First-principles data

When an arsenic atom occupying an oxygen lattice site (As_O) in beta-gallium sesquioxide in C2/m (Wyckoff position 4i, 3-fold coordinated by Ga at 1.87 Å on average, Δμi = 0 for all elements (elemental references)) is calculated with rev-vdW-DF2 with HSE06 band edges (remark: an unsure finite-size correction; not checked against measurements), the defect formation energy with EF halfway between the VBM and CBM is 5.73 eV and the equilibrium charge state for a mid-gap Fermi level is 5 e. We ran r2SCAN with HSE06 band edges on Y on Zr's site in ZrSiO4 in I41/amd (with the pure elements as reservoirs) (remark: not checked against measurements) and found that its defect formation energy with EF halfway between the VBM and CBM is 0.42 eV and its equilibrium charge state for a mid-gap Fermi level is -1 e. We ran r2SCAN with HSE06 band edges on tungsten in an interstitial position (W_i) in elemental silicon-I (using elemental reference phases for the atomic chemical potentials) (remark: a lower state may be missing; not checked against measurements) and found that its defect formation energy with EF halfway between the VBM and CBM is 3.31 eV and its equilibrium charge state for a mid-gap Fermi level is 0.00 e. When erbium replacing indium in InAl7N8 in Cm (an ordered alloy, with the pure elements as reservoirs) is calculated with r2SCAN with HSE06 band edges (remark: the guest's 4f shell is frozen; not checked against measurements), the defect formation energy with EF halfway between the VBM and CBM is -2.23 eV and the equilibrium charge state for a mid-gap Fermi level is 0.00 e. When copper in an interstitial position (Cu_i) in GeSi3 in P-4m2 (ordered compound, μi set to the pure elements) is calculated with rev-vdW-DF2 with HSE06 band edges (remark: a lower state may be missing; not checked against measurements), the defect formation energy with EF halfway between the VBM and CBM is 1.49 eV and the equilibrium charge state for a mid-gap Fermi level is 1 e. We ran r2SCAN with HSE06 band edges on a lanthanum atom occupying a cerium lattice site (La_Ce) in ceria (ceric oxide) in Fm-3m (using elemental reference phases for the atomic chemical potentials) (remark: not checked against measurements) and found that its defect formation energy with EF halfway between the VBM and CBM is 1.68 eV and its equilibrium charge state for a mid-gap Fermi level is -1 e. When La on B's site in cubic BAs in F-43m (with the pure elements as reservoirs) is calculated with r2SCAN with HSE06 band edges (remark: not converged with the cell's size; not checked against measurements), the defect formation energy with EF halfway between the VBM and CBM is 5.25 eV and the equilibrium charge state for a mid-gap Fermi level is 0.00 e. We ran rev-vdW-DF2 with HSE06 band edges on magnesium in an interstitial position (Mg_i) in cubic yttrium sesquioxide (using elemental reference phases for the atomic chemical potentials) (remark: a lower state may be missing; not checked against measurements) and found that its defect formation energy with EF halfway between the VBM and CBM is 0.11 eV and its equilibrium charge state for a mid-gap Fermi level is 2 e. We ran rev-vdW-DF2 with HSE06 band edges on a tantalum atom occupying a gallium lattice site (Ta_Ga) in gallium(III) antimonide-I (using elemental reference phases for the atomic chemical potentials) (remark: an unsure finite-size correction; not checked against measurements) and found that its defect formation energy with EF halfway between the VBM and CBM is 3.06 eV and its equilibrium charge state for a mid-gap Fermi level is 0.00 e. We ran HSE06 on carbon at a substitutional site (C_Te) in trigonal tellurium (using elemental reference phases for the atomic chemical potentials) (remark: an unsure finite-size correction; not checked against measurements) and found that its defect formation energy with EF halfway between the VBM and CBM is 4.28 eV, its equilibrium charge state for a mid-gap Fermi level is -2 e, its formation energy E_f of the defect with charge 0 for a Fermi level at the top of the valence band is 4.42 eV, its formation energy E_f of the defect with charge -1 for a Fermi level at the top of the valence band is 4.64 eV and its formation energy E_f of the defect with charge -2 for a Fermi level at the top of the valence band is 5.00 eV. When an yttrium atom occupying a zinc lattice site (Y_Zn) in zinc-blende ZnTe (using elemental reference phases for the atomic chemical potentials) is calculated with rev-vdW-DF2 with HSE06 band edges (remark: not checked against measurements), the defect formation energy with EF halfway between the VBM and CBM is -0.55 eV and the equilibrium charge state for a mid-gap Fermi level is 1 e. We ran rev-vdW-DF2 with HSE06 band edges on Bi on Pb's site in Pb2ZrTiO6 in R3m (on the 3a site with 9 O neighbours at a mean 2.77 Å, with the pure elements as reservoirs) (remark: a lower state may be missing; not checked against measurements) and found that its defect formation energy with EF halfway between the VBM and CBM is 0.36 eV and its equilibrium charge state for a mid-gap Fermi level is 1 e. When carbon in an interstitial position (C_i) in CuAu-ordered GaAlAs2 (ordered compound, μi set to the pure elements) is calculated with r2SCAN with HSE06 band edges (remark: a lower state may be missing; not checked against measurements), the defect formation energy with EF halfway between the VBM and CBM is 4.37 eV and the equilibrium charge state for a mid-gap Fermi level is 0.00 e. We ran rev-vdW-DF2 with HSE06 band edges on a sodium atom occupying a magnesium lattice site (Na_Mg) in MgO (magnesium monoxide) in Fm-3m (using elemental reference phases for the atomic chemical potentials) (remark: not checked against measurements) and found that its defect formation energy with EF halfway between the VBM and CBM is 2.75 eV and its equilibrium charge state for a mid-gap Fermi level is -1 e. We ran HSE06 on C on S's site in 2H-MoS2 in P63/mmc (with the pure elements as reservoirs) (remark: not checked against measurements) and found that its defect formation energy with EF halfway between the VBM and CBM is 3.87 eV, its equilibrium charge state for a mid-gap Fermi level is -1 e, its formation energy E_f of the defect with charge 0 for a Fermi level at the top of the valence band is 3.92 eV and its formation energy E_f of the defect with charge -1 for a Fermi level at the top of the valence band is 4.59 eV. When fluorine in an interstitial position (F_i) in wurtzite gallium mononitride in P63mc (using elemental reference phases for the atomic chemical potentials) is calculated with r2SCAN with HSE06 band edges (remark: a lower state may be missing; not checked against measurements), the defect formation energy with EF halfway between the VBM and CBM is 0.23 eV and the equilibrium charge state for a mid-gap Fermi level is -1 e.